## (100)-oriented Cu₂O carrying 5.6 OH/nm² in bridge sites (simulating copper's native oxide) relative to an amorphous SiO₂ substrate carrying 4.1 OH/nm², initial uptake of HfI4 with no inhibitor, under 10 Pa of precursor
transition-state theory on HSE06-D3(BJ)//r2SCAN+rVV10 (no better than guessing on published processes) results
remark: r2SCAN+rVV10 missed its lab check on sticking probabilities; first steps on ideal surfaces, not a film's selectivity; one patch of a glass that a learned potential made; the reference surface relaxed to a lower form; the slab has a lower form; this approach missed its lab check on selectivity; uptake on oxidised Cu may be too high
lg of the uptake rate on surface-oxidised Cu relative to that on SiO₂, at 150 °C: 0.0
lg of the uptake rate on surface-oxidised Cu relative to that on SiO₂, at 250 °C: 0.0
lg of the uptake rate on surface-oxidised Cu relative to that on SiO₂, at 350 °C: 0.0